DFT results

Task: estimate the LDA result for PbSnSTe (C2/m) (remark: without LO-TO splitting).
Answer: ω_max(Γ) 175 1/cm